{"formula": "bare TiN(100)", "case": "surface Ti atom (bonded to 5 N, and to I of the adsorbate; 0.1 Å below the adsorbate-free surface's top heavy atom) beside intact adsorbed EtI, coverage 0.86 per nm²", "xc": "PBEsol ΔSCF on r2SCAN+rVV10 geometries", "remark": "its lab check passed, but had no case like this", "Ti 2p3/2 binding energy shift relative to the substrate peak [eV]": 0.06}